Relaxed structures from a DFT study of Cu on Al's site in AlAs (F-43m)

They can include metastable forms and reference structures, such as a clean host or a free molecule. Learned potentials proposed many of the starting structures, and made any amorphous part.

A periodic cell (Al127As128Cu, charge -1, net moment 1 μB), relaxed in DD-r2SCAN (12.1% exact exchange):
256
Lattice="-11.3351 11.3351 11.3351 11.3351 -11.3351 11.3351 11.3351 11.3351 -11.3351" pbc="T T T"
As 12.662 9.919 -9.918
Al 11.353 8.487 -8.486
Al 8.564 11.362 -8.526
As 7.09 7.084 -7.084
As 12.752 7.061 -7.06
As 9.923 9.911 -7.078
As 7.104 12.747 -7.091
Al 5.67 5.67 -5.67
Al 11.336 5.653 -5.653
Al 8.507 8.504 -5.667
Al 14.168 8.496 -5.666
Al 5.681 11.339 -5.675
As 4.252 7.088 -4.253
As 4.256 12.75 -4.255
As 7.076 4.247 -4.247
As 12.755 4.238 -4.238
As 9.916 7.078 -4.245
As 7.086 9.918 -4.248
As 12.751 9.916 -4.247
Al 5.647 2.833 -2.832
Al 11.335 2.826 -2.825
Al 17.033 2.82 -2.82
Al 8.496 5.663 -2.831
Al 14.177 5.659 -2.828
Al 5.668 8.503 -2.834
Al 11.337 8.497 -2.833
Al 8.503 11.336 -2.833
Al 5.666 14.17 -2.832
As 7.065 1.414 -1.413
As 12.758 1.413 -1.413
As 18.464 1.411 -1.411
As 4.23 4.244 -1.412
As 9.913 4.244 -1.414
As 15.6 4.243 -1.416
As 7.078 7.08 -1.415
As 12.754 7.078 -1.415
As 4.249 9.919 -1.417
As 9.918 9.915 -1.416
As 7.085 12.752 -1.416
As 4.248 15.584 -1.417
Cu -0.001 0 0
Al 5.63 0 0
Al 11.335 0 0
Al 17.039 0 0
Al 2.77 2.809 -0.028
Al 8.488 2.828 -0.001
Al 14.182 2.828 0.002
Al 0 5.664 0
Al 5.653 5.66 -0.004
Al 11.335 5.661 0
Al 2.831 8.501 -0.001
Al 8.499 8.497 -0.001
Al 14.171 8.497 0.001
Al 0 11.335 0
Al 5.667 11.335 0
Al 2.831 14.169 0.001
Al -0.001 17.006 0
Al 5.653 17.011 0.004
Al 2.769 19.862 0.027
As 7.065 -1.414 1.414
As 12.758 -1.413 1.413
As 18.464 -1.411 1.411
As -1.329 1.416 1.417
As 4.206 1.411 1.411
As 9.911 1.413 1.413
As 15.604 1.414 1.414
As 7.069 4.243 1.416
As 12.756 4.244 1.414
As 1.411 4.257 1.425
As -1.416 7.087 1.419
As 4.248 7.087 1.418
As 9.915 7.078 1.416
As 1.416 9.919 1.42
As 7.085 9.918 1.416
As 12.751 9.915 1.416
As -1.417 12.751 1.42
As 4.249 12.751 1.418
As 1.416 15.583 1.419
As -1.412 18.414 1.425
As 4.23 18.427 1.412
Al 5.647 -2.832 2.833
Al 11.335 -2.826 2.826
Al 17.033 -2.82 2.821
Al 2.769 -0.027 2.809
Al 8.488 -0.001 2.829
Al 14.182 0.002 2.829
Al -0.019 2.849 2.849
Al 5.637 2.821 2.821
Al 11.335 2.826 2.826
Al 17.022 2.833 2.833
Al -2.833 5.669 2.839
Al 2.827 5.668 2.831
Al 8.492 5.659 2.829
Al 14.173 5.663 2.832
Al -0.002 8.502 2.839
Al 5.666 8.5 2.833
Al 11.333 8.497 2.833
Al -2.836 11.336 2.838
Al 2.835 11.334 2.838
Al 8.503 11.334 2.834
Al 0.002 14.168 2.839
Al 5.668 14.168 2.835
Al -2.828 17.003 2.832
Al 2.832 17.002 2.839
As 7.076 -4.247 4.247
As 12.755 -4.238 4.238
As 4.23 -1.412 4.244
As 9.913 -1.414 4.245
As 15.6 -1.416 4.243
As 7.069 1.416 4.243
As 12.756 1.414 4.245
As 9.914 4.238 4.238
As 15.593 4.247 4.247
As 7.082 7.082 4.247
As 12.753 7.078 4.245
As 9.919 9.916 4.248
As 7.087 12.752 4.249
As 1.411 1.425 4.257
As -1.418 4.275 4.275
As 4.244 4.251 4.251
As -4.253 7.088 4.254
As 1.418 7.09 4.257
As -1.42 9.92 4.258
As 4.256 9.92 4.255
As -4.257 12.75 4.255
As 1.419 12.751 4.258
As -1.419 15.58 4.257
As 4.252 15.582 4.254
Al 5.67 -5.67 5.671
Al 11.336 -5.653 5.653
Al 8.496 -2.832 5.664
Al 14.177 -2.829 5.659
Al 0 0 5.665
Al 5.653 -0.004 5.66
Al 11.335 0 5.661
Al -2.833 2.839 5.669
Al 2.827 2.831 5.668
Al 8.492 2.829 5.659
Al 14.173 2.832 5.664
Al -5.671 5.671 5.671
Al -0.002 5.682 5.682
Al 5.665 5.665 5.665
Al 11.334 5.653 5.653
Al -2.843 8.506 5.676
Al 2.838 8.504 5.672
Al 8.502 8.496 5.667
Al 14.162 8.504 5.668
Al 0 11.335 5.675
Al 5.681 11.331 5.676
Al -2.839 14.167 5.672
Al 2.842 14.164 5.676
As 7.09 -7.084 7.085
As 12.752 -7.06 7.061
As 4.252 -4.253 7.088
As 9.916 -4.245 7.079
As 7.078 -1.415 7.08
As 12.754 -1.415 7.078
As -1.417 1.419 7.088
As 4.248 1.417 7.087
As 9.915 1.415 7.078
As 7.082 4.247 7.082
As 12.753 4.245 7.079
As -4.253 4.254 7.089
As 1.418 4.257 7.09
As -1.421 7.097 7.097
As 4.258 7.088 7.088
As 9.917 7.061 7.061
As 15.579 7.084 7.085
As -4.266 9.919 7.093
As 1.421 9.921 7.091
As 7.104 9.923 7.092
As 12.746 9.911 7.079
As -1.422 12.749 7.091
As 4.265 12.751 7.093
Al 11.354 -8.487 8.487
Al 8.507 -5.668 8.504
Al 14.168 -5.666 8.496
Al 5.668 -2.835 8.503
Al 11.337 -2.833 8.497
Al 2.831 -0.001 8.502
Al 8.499 -0.001 8.497
Al 14.17 0.001 8.497
Al -0.002 2.839 8.502
Al 5.666 2.833 8.501
Al 11.333 2.833 8.497
Al -2.843 5.676 8.507
Al 2.838 5.672 8.504
Al 8.502 5.667 8.497
Al 14.162 5.668 8.504
Al -5.699 8.515 8.515
Al 0 8.51 8.51
Al 5.687 8.502 8.503
Al 11.315 8.487 8.487
Al -2.847 11.337 8.507
Al 2.847 11.334 8.507
Al 8.565 11.308 8.527
As 12.663 -9.918 9.919
As 9.924 -7.079 9.911
As 7.087 -4.248 9.918
As 12.751 -4.248 9.916
As 4.25 -1.417 9.919
As 9.918 -1.416 9.915
As 1.416 1.42 9.92
As 7.085 1.416 9.918
As 12.751 1.416 9.915
As 9.919 4.248 9.916
As -1.42 4.258 9.92
As 4.256 4.255 9.921
As -4.266 7.092 9.92
As 1.421 7.091 9.921
As 7.104 7.091 9.923
As 12.745 7.079 9.911
As -7.13 9.924 9.924
As -1.424 9.922 9.923
As 4.269 9.921 9.922
As 10.006 9.918 9.919
Al 5.682 -5.675 11.339
Al 8.503 -2.834 11.336
Al 0 0 11.335
Al 5.667 0 11.335
Al -2.836 2.838 11.336
Al 2.835 2.838 11.335
Al 8.503 2.834 11.334
Al 0 5.674 11.335
Al 5.681 5.675 11.332
Al -2.847 8.507 11.337
Al 2.847 8.507 11.334
Al 8.564 8.526 11.308
Al 8.565 -8.527 11.362
As 7.105 -7.091 12.748
As -1.422 7.091 12.749
As 4.256 -4.255 12.75
As 7.085 -1.416 12.753
As -1.417 1.42 12.751
As 4.249 1.417 12.751
As 7.086 4.248 12.753
As -4.257 4.255 12.75
As 1.419 4.258 12.751
As 4.265 7.092 12.751
Al 5.666 -2.833 14.17
Al 2.831 0.001 14.169
Al 0.002 2.839 14.168
Al 5.668 2.835 14.168
Al -2.839 5.672 14.167
Al 2.842 5.676 14.164
As 4.248 -1.417 15.584
As 1.416 1.419 15.583
As -1.419 4.257 15.58
As 4.252 4.254 15.582
Al 0 0 17.006
Al 5.653 0.004 17.011
Al -2.828 2.831 17.003
Al 2.833 2.839 17.002
As -1.411 1.425 18.414
As 4.23 1.413 18.426
Al 2.77 0.028 19.862

A periodic cell (Al127As128Cu, charge -2), relaxed in DD-r2SCAN (12.1% exact exchange):
256
Lattice="-11.3351 11.3351 11.3351 11.3351 -11.3351 11.3351 11.3351 11.3351 -11.3351" pbc="T T T"
Al 11.385 8.538 -8.537
Al 8.537 11.386 -8.537
As 7.088 7.089 -7.088
As 12.748 7.08 -7.079
As 9.921 9.921 -7.105
As 7.079 12.749 -7.079
Al 5.673 5.674 -5.673
Al 11.342 5.668 -5.668
Al 8.516 8.516 -5.687
Al 5.668 11.342 -5.668
As 7.086 4.253 -4.252
As 4.252 7.086 -4.252
As 9.918 7.087 -4.255
As 7.086 9.918 -4.255
As 12.752 4.246 -4.246
As 4.246 12.752 -4.246
Al 5.658 2.838 -2.837
Al 11.336 2.831 -2.83
Al 17.022 2.819 -2.818
Al 2.837 5.659 -2.837
Al 8.503 5.672 -2.838
Al 14.173 5.663 -2.831
Al 5.671 8.503 -2.838
Al 11.337 8.503 -2.841
Al 2.83 11.336 -2.83
Al 8.503 11.338 -2.841
Al 5.663 14.174 -2.831
Al 2.818 17.022 -2.818
As 1.38 1.38 -1.38
As 7.075 1.416 -1.416
As 12.754 1.415 -1.415
As 18.44 1.414 -1.413
As 15.59 4.248 -1.416
As 4.255 4.256 -1.413
As 9.916 4.251 -1.416
As 1.416 7.076 -1.416
As 7.088 7.089 -1.417
As 12.751 7.085 -1.418
As 4.25 9.917 -1.416
As 9.919 9.92 -1.419
As 1.414 12.755 -1.415
As 7.084 12.752 -1.418
As 4.247 15.59 -1.416
As 1.413 18.441 -1.413
Al 2.796 2.797 -0.051
Cu -0.001 0 0.001
Al 5.64 0 0.001
Al 11.334 0 0.001
Al 17.029 0 0.001
Al 8.492 2.832 -0.002
Al 14.176 2.832 0.004
Al -0.001 5.641 0.001
Al 5.666 5.667 -0.007
Al 11.334 5.668 0.001
Al 2.831 8.493 -0.002
Al 8.503 8.504 -0.001
Al -0.001 11.335 0.001
Al 5.667 11.335 0.001
Al 2.831 14.177 0.004
Al -0.001 17.03 0.001
As 1.38 -1.38 1.381
As 7.075 -1.416 1.417
As 12.754 -1.415 1.416
As 18.44 -1.414 1.414
As -1.381 1.38 1.381
As 4.229 1.414 1.414
As 9.915 1.415 1.416
As 15.593 1.416 1.417
As 1.413 4.229 1.414
As 7.079 4.248 1.417
As 12.753 4.251 1.417
As -1.417 7.076 1.417
As 4.247 7.08 1.417
As 9.918 7.085 1.419
As 1.414 9.915 1.416
As 7.084 9.918 1.419
As -1.416 12.755 1.416
As 4.25 12.754 1.417
As 1.416 15.594 1.417
As -1.415 18.441 1.414
Al 5.658 -2.838 2.838
Al 11.336 -2.831 2.832
Al 17.022 -2.819 2.819
Al 2.796 -0.051 2.798
Al 8.492 -0.003 2.832
Al 14.176 0.003 2.832
Al -0.052 2.797 2.798
Al 5.647 2.819 2.819
Al 11.333 2.831 2.832
Al 17.011 2.838 2.838
Al 2.818 5.648 2.819
Al -2.838 5.659 2.838
Al 8.496 5.663 2.832
Al 14.166 5.672 2.839
Al -0.004 8.493 2.832
Al 5.663 8.496 2.832
Al 11.331 8.503 2.842
Al -2.832 11.336 2.832
Al 2.83 11.334 2.832
Al 8.503 11.332 2.842
Al 0.002 14.177 2.832
Al 5.671 14.167 2.839
Al -2.82 17.022 2.819
Al 2.837 17.012 2.838
As 12.752 -4.246 4.247
As 15.59 -1.417 4.249
As 1.413 1.414 4.23
As 7.079 1.417 4.249
As 4.245 4.246 4.247
As 9.917 4.246 4.247
As 1.416 7.08 4.249
As 7.082 7.082 4.249
As 4.246 9.918 4.247
As -4.247 12.752 4.247
As -1.417 15.591 4.249
As 7.086 -4.253 4.253
As 4.255 -1.413 4.256
As 9.916 -1.417 4.251
As 12.753 1.417 4.251
As -1.414 4.256 4.256
As 15.583 4.253 4.253
As -4.254 7.086 4.253
As 12.751 7.087 4.256
As -1.418 9.917 4.251
As 9.918 9.919 4.259
As 1.416 12.754 4.251
As 7.086 12.752 4.256
As 4.252 15.584 4.253
Al -0.001 0 5.641
Al 2.818 2.819 5.649
Al 5.673 -5.674 5.674
Al 11.342 -5.668 5.669
Al 2.837 -2.838 5.659
Al 8.503 -2.839 5.672
Al 14.173 -2.832 5.664
Al 5.666 -0.007 5.667
Al 11.334 0 5.668
Al -2.838 2.838 5.659
Al 8.496 2.832 5.664
Al 14.166 2.839 5.672
Al -5.675 5.674 5.674
Al -0.008 5.667 5.667
Al 5.661 5.661 5.662
Al 11.327 5.668 5.669
Al -2.839 8.503 5.672
Al 2.831 8.496 5.664
Al 8.497 8.497 5.677
Al -5.669 11.342 5.669
Al -0.001 11.335 5.668
Al 5.668 11.328 5.669
Al -2.832 14.174 5.664
Al 2.838 14.167 5.672
As 7.088 -7.089 7.089
As 12.748 -7.08 7.08
As 4.252 -4.253 7.087
As 9.918 -4.255 7.088
As 1.416 -1.416 7.077
As 7.088 -1.417 7.089
As 12.751 -1.418 7.085
As -1.417 1.416 7.077
As 4.247 1.417 7.08
As 9.918 1.418 7.085
As 1.416 4.248 7.08
As 7.082 4.249 7.083
As -4.254 4.253 7.087
As 12.751 4.255 7.088
As -7.09 7.089 7.09
As -1.418 7.089 7.089
As 4.248 7.082 7.083
As 9.921 7.08 7.08
As -4.256 9.918 7.088
As 1.418 9.918 7.085
As 7.079 9.922 7.08
As -7.08 12.748 7.08
As -1.419 12.752 7.085
As 4.255 12.752 7.088
Al 11.385 -8.538 8.538
Al 8.515 -5.687 8.517
Al 5.671 -2.839 8.504
Al 11.337 -2.842 8.504
Al 2.831 -0.003 8.494
Al 8.503 -0.001 8.505
Al -0.004 2.832 8.494
Al 5.663 2.832 8.497
Al 11.331 2.842 8.504
Al -2.839 5.672 8.504
Al 2.831 5.663 8.497
Al 8.497 5.677 8.498
Al -5.688 8.516 8.517
Al -0.002 8.504 8.505
Al 5.676 8.498 8.498
Al 11.283 8.538 8.538
Al -2.843 11.338 8.504
Al 2.841 11.332 8.504
Al 8.537 11.284 8.538
Al -8.539 11.386 8.538
As 9.921 -7.106 9.922
As 7.086 -4.255 9.919
As 4.25 -1.417 9.917
As 9.919 -1.42 9.921
As 1.414 1.415 9.916
As 7.084 1.418 9.919
As 4.246 4.246 9.919
As -1.418 4.251 9.917
As 9.918 4.259 9.919
As -4.256 7.087 9.919
As 1.418 7.085 9.919
As 7.079 7.08 9.922
As -7.107 9.921 9.922
As -1.421 9.92 9.921
As 4.258 9.919 9.919
As 9.954 9.955 9.955
Al 5.668 -5.668 11.343
Al 2.83 -2.831 11.337
Al 8.503 -2.842 11.339
Al -0.001 0 11.336
Al 5.667 0 11.336
Al -2.832 2.831 11.337
Al 2.83 2.831 11.334
Al 8.503 2.842 11.333
Al -5.669 5.668 11.343
Al -0.001 5.668 11.336
Al 5.668 5.668 11.328
Al -2.843 8.503 11.339
Al 2.841 8.503 11.333
Al 8.537 8.538 11.285
Al 8.537 -8.538 11.387
Al -8.539 8.538 11.387
As 7.079 -7.08 12.749
As -7.08 7.08 12.749
As 4.246 -4.246 12.753
As 1.414 -1.415 12.756
As 7.084 -1.418 12.753
As -1.416 1.415 12.756
As 4.25 1.417 12.754
As -4.247 4.246 12.753
As 1.416 4.251 12.754
As 7.086 4.255 12.752
As -1.419 7.085 12.753
As 4.255 7.087 12.753
Al 5.663 -2.832 14.174
Al 2.831 0.003 14.178
Al 0.002 2.832 14.178
Al 5.671 2.839 14.167
Al -2.832 5.663 14.174
Al 2.838 5.672 14.167
As 4.247 -1.417 15.591
As 1.416 1.416 15.595
As -1.418 4.248 15.591
As 4.252 4.253 15.584
Al 2.818 -2.819 17.023
Al -0.001 0 17.03
Al -2.82 2.819 17.023
Al 2.837 2.838 17.012
As 1.413 -1.414 18.441
As -1.415 1.414 18.441

A periodic cell (Al127As128Cu, net moment 2 μB), relaxed in r2SCAN:
256
Lattice="-11.3575 11.3575 11.3575 11.3575 -11.3575 11.3575 11.3575 11.3575 -11.3575" pbc="T T T"
As 9.935 9.935 -7.104
Al 5.678 5.678 -5.678
Al 8.517 8.517 -5.683
As 7.102 4.261 -4.261
As 12.776 4.265 -4.265
As 4.261 7.103 -4.261
As 9.939 7.101 -4.262
As 7.1 9.939 -4.262
As 4.264 12.776 -4.265
Al 5.682 2.845 -2.839
Al 11.356 2.843 -2.842
Al 17.037 2.837 -2.837
Al 2.844 5.683 -2.839
Al 8.52 5.682 -2.84
Al 14.195 5.682 -2.842
Al 5.681 8.521 -2.84
Al 11.358 8.52 -2.842
Al 2.843 11.357 -2.842
Al 8.52 11.359 -2.842
Al 5.681 14.196 -2.842
Al 2.836 17.037 -2.837
As 7.101 1.422 -1.42
As 12.776 1.423 -1.42
As 4.285 4.285 -1.424
As 9.939 4.262 -1.419
As 15.615 4.26 -1.421
As 1.421 7.101 -1.42
As 7.109 7.11 -1.421
As 12.777 7.1 -1.42
As 4.262 9.94 -1.419
As 9.941 9.941 -1.421
As 1.422 12.776 -1.42
As 7.099 12.778 -1.42
As 4.259 15.616 -1.421
As 1.426 1.427 -1.34
Al 5.68 0.004 0.002
Al 11.357 0 0
Al 17.034 -0.004 0.002
Al 8.519 2.842 0
Al 14.195 2.842 0.001
Al 2.864 2.865 -0.017
Al 0.004 5.681 0.002
Al 5.694 5.694 0.002
Al 11.357 5.682 0.002
Al 2.841 8.52 0
Al 8.524 8.525 0.002
Al -0.001 11.358 0
Al 5.681 11.358 0.002
Al 2.841 14.195 0.001
As 1.375 -1.377 1.382
As 7.101 -1.419 1.418
As 12.775 -1.421 1.42
As -1.377 1.376 1.382
As 4.267 1.434 1.415
As 9.938 1.421 1.42
As 15.613 1.419 1.418
As 1.433 4.268 1.415
As 7.104 4.265 1.421
As 12.776 4.263 1.423
As -1.42 7.101 1.418
As 4.264 7.105 1.421
As 9.94 7.103 1.423
As 1.421 9.939 1.42
As 7.102 9.941 1.423
As -1.422 12.776 1.42
As 4.262 12.777 1.423
As 1.419 15.614 1.418
Al 5.675 -2.835 2.835
Al 11.356 -2.842 2.842
Al 2.822 0.015 2.805
Al 8.519 0 2.839
Al 14.195 0 2.839
Al 19.891 -0.015 2.805
Al 0.014 2.823 2.805
Al 5.684 2.844 2.839
Al 11.357 2.842 2.842
Al 17.039 2.835 2.835
Al -2.836 5.676 2.835
Al 2.844 5.685 2.839
Al 8.521 5.683 2.843
Al 14.196 5.682 2.844
Al -0.001 8.52 2.839
Al 5.682 8.522 2.843
Al 11.357 8.521 2.846
Al -2.843 11.357 2.842
Al 2.842 11.358 2.842
Al 8.52 11.358 2.846
Al 0 14.195 2.839
Al 5.681 14.197 2.844
Al 2.835 17.039 2.835
Al -0.015 19.891 2.805
As 4.246 -1.414 4.241
As 18.467 1.414 4.241
As -1.414 4.247 4.241
As 1.413 18.467 4.241
As 7.095 -4.258 4.258
As 12.775 -4.262 4.264
As 9.938 -1.42 4.26
As 15.613 -1.42 4.258
As 1.421 1.422 4.253
As 7.1 1.42 4.258
As 12.776 1.42 4.26
As 4.261 4.261 4.258
As 9.939 4.262 4.264
As 15.619 4.258 4.258
As -4.259 7.096 4.258
As 1.42 7.101 4.258
As 7.1 7.1 4.262
As 12.778 7.103 4.268
As -1.421 9.938 4.26
As 4.262 9.94 4.264
As 9.939 9.94 4.268
As -4.263 12.776 4.264
As 1.42 12.777 4.26
As 7.103 12.779 4.268
As -1.421 15.614 4.258
As 4.257 15.619 4.258
Al 5.678 -5.679 5.679
Al 11.357 -5.683 5.687
Al 2.834 -2.834 5.667
Al 8.516 -2.839 5.678
Al 14.195 -2.839 5.679
Al -0.001 0 5.668
Al 5.671 0.003 5.669
Al 11.357 0 5.68
Al 17.042 -0.003 5.669
Al -2.835 2.834 5.667
Al 2.84 2.84 5.674
Al 8.518 2.839 5.679
Al 14.198 2.839 5.678
Al -5.679 5.679 5.679
Al 0.002 5.672 5.669
Al 5.679 5.679 5.679
Al 11.357 5.684 5.687
Al -2.84 8.517 5.678
Al 2.838 8.519 5.68
Al 8.518 8.519 5.686
Al -5.684 11.357 5.687
Al -0.001 11.358 5.68
Al 5.683 11.358 5.687
Al -2.839 14.196 5.68
Al 2.838 14.198 5.678
Al -0.004 17.043 5.669
As 7.099 -7.099 7.102
As 12.779 -7.102 7.109
As 4.255 -4.256 7.092
As 9.936 -4.258 7.1
As 1.418 -1.418 7.093
As 7.092 -1.419 7.092
As 12.777 -1.419 7.099
As -1.419 1.418 7.093
As 4.256 1.418 7.095
As 9.937 1.419 7.099
As -4.256 4.256 7.092
As 1.418 4.257 7.095
As 7.096 4.255 7.097
As 12.778 4.258 7.1
As -7.1 7.099 7.102
As -1.42 7.093 7.093
As 4.254 7.096 7.097
As 9.935 7.103 7.11
As -4.259 9.937 7.1
As 1.418 9.938 7.099
As 7.102 9.936 7.11
As -7.103 12.779 7.11
As -1.419 12.777 7.099
As 4.258 12.778 7.1
Al 8.52 -5.68 8.521
Al 5.675 -2.839 8.515
Al 11.357 -2.838 8.519
Al 2.837 -0.001 8.515
Al 8.513 0 8.516
Al -0.002 2.837 8.515
Al 5.675 2.836 8.517
Al 11.357 2.838 8.519
Al -2.839 5.676 8.515
Al 2.836 5.676 8.517
Al 8.512 5.675 8.518
Al -5.681 8.521 8.521
Al 0 8.514 8.516
Al 5.674 8.513 8.518
Al -2.839 11.358 8.519
Al 2.838 11.357 8.519
Al 11.381 -8.536 8.554
Al 11.333 8.537 8.554
Al 8.537 11.334 8.554
Al -8.537 11.382 8.554
As 9.944 -7.098 9.94
As 7.097 -4.258 9.936
As 4.257 -1.42 9.937
As 9.934 -1.419 9.937
As 1.416 1.416 9.936
As 7.095 1.418 9.938
As 4.247 4.248 9.936
As -1.421 4.258 9.937
As 9.935 4.256 9.938
As -4.259 7.098 9.936
As 1.417 7.095 9.938
As 7.072 7.072 9.934
As 12.77 7.098 9.94
As -7.099 9.944 9.94
As -1.419 9.935 9.937
As 4.256 9.936 9.938
As 7.098 12.771 9.94
As 9.931 9.931 10.018
Al 8.54 -8.54 11.348
Al -8.541 8.54 11.348
Al 8.492 8.492 11.342
Al 5.684 -5.684 11.354
Al 2.84 -2.84 11.358
Al 8.515 -2.838 11.359
Al -0.001 0 11.359
Al 5.675 0 11.359
Al -2.841 2.841 11.358
Al 2.832 2.833 11.36
Al 8.515 2.838 11.358
Al -5.685 5.684 11.354
Al -0.001 5.676 11.359
Al 5.662 5.663 11.359
Al 11.353 5.677 11.359
Al -2.838 8.516 11.359
Al 2.837 8.516 11.358
As 7.11 -7.11 12.774
As 4.262 -4.263 12.779
As 1.42 -1.421 12.781
As 7.094 -1.419 12.78
As -1.421 1.421 12.781
As 4.254 1.417 12.78
As -4.264 4.263 12.779
As 1.416 4.255 12.78
As 7.092 4.252 12.779
As -7.111 7.111 12.774
As -1.42 7.095 12.78
As 4.252 7.093 12.779
As 9.923 7.089 12.773
As 7.089 9.924 12.773
Al 5.675 -2.839 14.202
Al 2.836 0 14.204
Al -0.001 2.837 14.204
Al 5.674 2.836 14.2
Al -2.84 5.676 14.202
Al 2.835 5.675 14.2
Al 8.513 5.672 14.197
Al 5.672 8.513 14.197
As 4.254 -1.421 15.626
As 1.417 1.418 15.626
As -1.422 4.254 15.626
As 4.257 4.257 15.62
As 7.096 7.096 15.616
Al 2.838 2.839 17.044
Al 2.83 -2.83 17.055
Al -0.001 0 17.053
Al -2.831 2.831 17.055
As 1.411 -1.412 18.486
As -1.412 1.412 18.487
Cu 0 0 22.626
